Simulation summary

According to transition-state theory on r²SCAN+rVV10, the reaction HfCp(NMe2)3 → Hf(C5H5)(NMe2)2* + NMe2* (HfCp(NMe2)3 = (cyclopentadienyl)tris(dimethylamido)hafnium) at a full inhibitor layer of pyrrole (bound by pyrrole → C4H4N* + ½ H2; 4.0 per nm²) on bare Cu(111) surface (lateral cell area 1.48 nm², under 10 Pa of gas) (remark: not checked against measurements; an unconfirmed saddle; the inhibitors move aside, over an unknown barrier; with estimated vibrations) has a log10 of the frequency factor for reaction of the adsorbed molecule in s⁻¹ at 250 °C of 9.8 and a decadic logarithm of the rate coefficient in s⁻¹ for reaction out of the adsorbed state at 250 °C of -4.6. At the DFT-HSE06 level, La2Zn5Pb [Cmcm] (r2SCAN structure, axes a < c < b) shows a ballistic conductance per unit area across the (001) plane of 0.263 ×10¹⁵ S/m², a ballistic conductance per unit area across the (100) plane of 0.372 ×10¹⁵ S/m², a ballistic conductance per unit area across the (010) plane of 0.182 ×10¹⁵ S/m², a ballistic conductance per unit area across the (110) plane of 0.363 ×10¹⁵ S/m², a ballistic conductance per unit area across the (101) plane of 0.353 ×10¹⁵ S/m² and a ballistic conductance per unit area across the (011) plane of 0.248 ×10¹⁵ S/m². At the r²SCAN + defect scattering theory level, a substitutional Zr impurity at the Si site in CoSi [P2₁3, No. 198] (remark: not checked against measurements; only the initial slope, as a whole at.% may add far less) shows a residual resistivity per atomic percent in the dilute limit of 203 μΩ cm per at.%. At the HSE06 on r²SCAN geometries level, Si_Ga at the As core of the 30° Shockley partial dislocation in GaAs [F-43m, No. 216] (Burgers vector 1/6⟨112⟩, line along ⟨110⟩, glide plane (111), core structure: glide set, with its core atoms paired along the line, one defect per 16.0 Å of line) (remark: the same calculation in r2SCAN missed its lab check in Si; includes the potential of a charged line, which depends on the cell) shows a binding energy to the dislocation (positive = attractive) at a Fermi level 0.12 eV above the VBM of 0.08 eV and a binding energy to the dislocation (positive = attractive) at a Fermi level 0.93 eV above the VBM of 0.57 eV. At the RPBE on rescaled r²SCAN geometries level, nitrogen trapped by the carbon vacancy in TaC [Fm-3m, No. 225] (C vacancy creation plus N insertion beside 6 Ta, chemical potentials set by N₂ gas and pure carbon) (remark: not checked against measurements) shows a solution energy without ZPE correction of -0.24 eV and a ΔE_sol (with r2SCAN ZPE correction) of -0.24 eV. According to ωB97X-D3(BJ), gaseous NSi2H6 (name: disilylaminyl radical) has a Hirshfeld charge per SiH₃ group of 0.15 e, a Hirshfeld charge of the nitrogen atom of -0.31 e, a sum of Hirshfeld atomic spin populations within each SiH₃ group of 0.12 and a Hirshfeld atomic spin population of nitrogen of 0.75. According to r²SCAN+rVV10//rev-vdW-DF2, NH₂(ads) → NH(ads) + H(ads) on Si-terminated RhSi(011) (MnP type, axes b < a < c) (remark: not checked against measurements) has an energy change of the surface reaction, each species adsorbed on its own of 1.32 eV. At the HSE06-D3(BJ)//r²SCAN+rVV10 level, the reaction I* + H* → HI(g) (recombinative desorption) at neighbouring atoms of two dimers in one row (Ge-I and Ge-H) on otherwise adsorbate-free Si(001)-(2×1) (lateral cell area of 2.36 nm²) (remark: not checked against measurements; a state with two lone dangling bonds may have a lower, spin-polarized form) shows a ΔE to the non-interacting products (reaction energy) of 2.19 eV. At the DFT-r2SCAN level, In [I4/mmm, No. 139] (remark: not checked against measurements) shows a squared Drude plasma frequency (ħω_p)² along a of 112 eV² and a square of the intraband plasma energy along the c axis of 117 eV². At the optB88-vdW//rev-vdW-DF2 level, splitting of chemisorbed (CH₃)₃CN into adsorbed CH₃C(CH₂)(CH₃)N and a hydrogen adatom on Si-terminated MoSi₂(112) with the tetragonal structure (remark: not checked against measurements; the surface itself rearranges) shows an energy change of the surface reaction, each species adsorbed on its own of -0.41 eV. According to HSE06 on r²SCAN+rVV10 geometries, cubic rocksalt (B1) Al₀.₇₅Sc₀.₂₅N with 12.5% boron substitution on the cation sublattice (relaxed lattice parameters and positions (zero stress), one Al₃₀Sc₁₂B₆N₄₈ SQS, no configurational averaging) (remark: the same calculation in r2SCAN+rVV10 missed its lab check) has an energy referenced to the wurtzite polymorph of 161.5 meV per formula unit. At the HSE06 on r²SCAN geometries level, an O atom (bonded to 2 In and 1 Ga; to 2 In, 1 Ga and 1 Zn without the defect; 2.67 Å from the defect) at an O vacancy (charge 0; the missing O was bonded to 2 In and 1 Zn; nearest metals In at 1.6 Å, In at 2.3 Å, Ga at 2.8 Å, Zn at 2.9 Å and Ga at 3.4 Å) in amorphous In-Ga-Zn oxide (In:Ga:Zn = 3:2:1) (remark: such values missed their lab check; a learned potential made the glass; the sign means little, as η is near 1) shows an electric quadrupole coupling constant C_Q of the O-17 nucleus of 4.24 MHz. At the DD-r²SCAN level, a substitutional S impurity at the O site in bixbyite In₂O₃ (minimum-energy configuration at every charge state) (remark: not checked against measurements) shows a relaxation volume (charge state +2, electron reservoir at the VBM) of 14.8 Å3, a relaxation volume for q = +2, E_F at the CBM of 26.2 Å3, a minimum dE_f/dε over defect orientations for biaxial tensile strain in the (001) plane, q = +2, E_F at the VBM of -255 meV/%, a largest (most positive) strain derivative of the formation energy among defect orientations, (001) biaxial tension, charge state +2, Fermi level at the valence band maximum of -20 meV/%, a strain sensitivity of the defect formation energy under [110] uniaxial tensile stress, signed minimum over orientations (q = +2, Fermi level at VBM) of -112 meV/% and a max. dE_f/dε over orientations (uniaxial stress ∥ [110], tensile ε > 0, q = +2, E_F = E_VBM) of 24 meV/%. At the CCSD(T)//ωB97X-D3(BJ) level, the electron-induced loss of a singly charged fluorine cation from gas-phase HfOF₂ leaving neutral HfOF and 2 free electrons (remark: not checked against measurements) shows a thermochemical threshold at 0 K of 23.67 eV. At the harmonic transition-state theory on r²SCAN+rVV10//rev-vdW-DF2 level, splitting of chemisorbed SiBr₂I₂ into adsorbed SiBrI₂ and a bromine adatom on Si-terminated WSi₂(112) with the tetragonal structure (remark: the same calculation in rev-vdW-DF2 missed its lab check on barriers) shows a log₁₀(k_−1/s⁻¹), reverse step, per site with θ = 1 for each reacting adsorbate, T = 300 °C of -1.9 and a log10 of the reactive sticking coefficient at 300 °C of 0.0. At the B2GP-PLYP-D3(BJ)//ωB97X-D3(BJ) level, the gas-phase dissociative ionization e⁻ + RhI4 → RhI3⁺ (rearranged) + I + 2 e⁻ (remark: not checked against measurements; a ground state's spin is unsure) shows a thermochemical threshold at 0 K of 10.58 eV.